Simulation summary

Compound & Space group & Theory & Heat of formation [eV/atom] \\
\hline
Ti$_5$TaCo$_6$ & Cmmm & r2SCAN meta-GGA & -0.36 \\
Li4Dy3ScSe8 & R-3m & r2SCAN meta-GGA & -1.92 \\
TaNbGe$_4$ & C2/m & r2SCAN meta-GGA & -0.20 \\
RaPb$_3$O$_4$ & P-62c & r2SCAN meta-GGA & -1.65 \\
SrMg$_4$Si$_2$ & P4$_2$/mnm & r2SCAN meta-GGA & -0.26 \\
Cr$_2$NiB$_2$ & P4/mbm & r2SCAN meta-GGA & -0.34 \\
Sc3AlC3 & Pnma & r2SCAN meta-GGA & -0.60 \\
Hf4Ru5Al & P4/mmm & r2SCAN meta-GGA & -0.85 \\